Simulation summary

Q: What does PET-OMat-S (machine-learned potential) give for CrCo3S4 (P-43m) (-1% biaxial strain in the (001) plane)?
A: The energy relative to the unstrained structure is 1.376 meV/atom and the average in-plane stress (tensile positive) is -1.349 GPa.